When Re on Si's site in alpha-Si3N4 [P31c] (on the 6c site with 4 N neighbours at a mean 1.74 Å) is calculated with DFT-r2SCAN (remark: the spin is unsure), the Re site-projected magnetic moment inside the PAW augmentation sphere, defect charge -4 is 0.60 μB.
When a Re-on-Ga substitution in CuAu-I GaAlAs2 (atomically ordered alloy) is calculated with DFT-r2SCAN (remark: the spin is unsure), the Re site-projected magnetic moment inside the PAW augmentation sphere, defect charge -1 is 0.47 μB.